First-principles data

At the DFT (PBEsol) level, the point defect Fe_Ni (next to 8 Ni and 5 Si) in IrNi3Si2 (Pmc21) (1 out of 12) shows a substitutional energy of 0.55 eV.

At the HSE06 hybrid DFT level, Zn3Se2Te (P63mc) shows a calculated largest gap near E_F of 1.542 eV and a calculated energy separation between the highest filled and lowest empty states of 1.542 eV.

At the SG4 level, the MgLa2 (110) surface (P4/mmm) (7.9 Å thick layer) shows a D(E) averaged from about 0.2 eV below to about 0.2 eV above E_F of 1.341 states/eV per atom.

At the BEEF-vdW level, the point defect P_N (site 1 of 4) in Y3Sc5N8 (C2/m) (1 out of 16) (remark: doubtful: it includes the strain energy of another functional's geometry) shows a substitutional energy of 2.55 eV.